Compound  Space group  Case  Theory  Result
ZnPbTi4N2  P-6m2  -0.8% biaxial strain in the (0001) plane  HSE  electronic density of states near the Fermi level (within about 0.2 eV) 0.436 states/eV per atom; elastic strain energy 1.233 meV atom⁻¹; mean biaxial stress (tension positive) -1.756 GPa
Ge2 Ir2 Mg1  Pmmn  -  GGA-PBEsol  electronic density of states near the Fermi level (within about 0.2 eV) 0.323 states/eV per atom; Voigt–Reuss–Hill shear modulus 56.46 GPa; VRH Young's modulus 150.8 GPa; isotropic Poisson ratio (VRH) 0.336; isotropic aggregate VP 4.481 km/s; transverse acoustic velocity vT in polycrystalline form 2.229 km/s
Co2 Ni1 Si2  R3m  -  AM05  electronic density of states near the Fermi level (within about 0.2 eV) 0.479 states/eV per atom
Mo1 Zn1  I4/mmm  -1% (100) biaxial strain  r²SCAN  electronic density of states near the Fermi level (within about 0.2 eV) 0.338 states/eV per atom; elastic strain energy 3.162 meV atom⁻¹; mean biaxial stress (tension positive) -3.446 GPa
antimony(III) telluride  R-3m  +0.75% (10-10) biaxial strain  rev-vdW-DF2  electronic density of states near the Fermi level (within about 0.2 eV) 0.261 states/eV per atom; elastic strain energy 0.466 meV atom⁻¹; mean biaxial stress (tension positive) 0.382 GPa
3R-tantalum carbosulfide  R-3m  +3% (0001) biaxial strain  r2SCAN+D3(BJ)  electronic density of states near the Fermi level (within about 0.2 eV) 0.271 states/eV per atom; elastic strain energy 29.77 meV atom⁻¹; mean biaxial stress (tension positive) 9.830 GPa
NiAs-type IrSn  P63/mmc  +1.5% biaxial strain in the (11-20) plane, other dimensions held  GGA-PBEsol  electronic density of states near the Fermi level (within about 0.2 eV) 0.401 states/eV per atom; average vF 7.633 10⁵ m/s; elastic strain energy 9.652 meV atom⁻¹; mean biaxial stress (tension positive) 5.609 GPa
Co1 Hf2 Rh1  P4/mmm  -  LDA  electronic density of states near the Fermi level (within about 0.2 eV) 0.930 states/eV per atom; average vF 4.107 10⁵ m/s
double perovskite strontium copper tungstate  -  -1.5% (100) biaxial strain  GGA-PBEsol  electronic density of states near the Fermi level (within about 0.2 eV) 0.332 states/eV per atom; elastic strain energy 4.408 meV atom⁻¹; mean biaxial stress (tension positive) -3.604 GPa
infinite-layer nickelate GdNiO2  -  -  AM05+U  electronic density of states near the Fermi level (within about 0.2 eV) 0.314 states/eV per atom; average vF 4.955 10⁵ m/s; degree of spin polarisation around EF 11.87 %; max. atomic spin moment ms 6.888 μB
C3 Ge2 Si4 Sn1  Imm2  -1% (100) biaxial strain  r2SCAN+rVV10  electronic density of states near the Fermi level (within about 0.2 eV) 0.145 states/eV per atom; elastic strain energy 1.499 meV atom⁻¹; mean biaxial stress (tension positive) -1.403 GPa
Cu6 Ni1  C2/m  uniaxially strained by +1.5% along [010], zero transverse strain  GGA-PBEsol  electronic density of states near the Fermi level (within about 0.2 eV) 0.436 states/eV per atom; elastic strain energy 2.090 meV atom⁻¹; applied uniaxial stress (σ > 0 for tension) 3.861 GPa
Pd3 Si4 Y2 Zn1  P-4m2  -  HSE  electronic density of states near the Fermi level (within about 0.2 eV) 0.241 states/eV per atom
Al2 Au2 Ni2 Ta1 Zr1  P3m1  -  GGA-PBEsol  electronic density of states near the Fermi level (within about 0.2 eV) 0.460 states/eV per atom
Mn1 Sn2 Te4  R-3m  -  rev-vdW-DF2  electronic density of states near the Fermi level (within about 0.2 eV) 0.420 states/eV per atom; degree of spin polarisation around EF 48.98 %; max. atomic spin moment ms 3.602 μB
TaIr3Al2  P4/mmm  at 5 GPa  TPSS  electronic density of states near the Fermi level (within about 0.2 eV) 0.261 states/eV per atom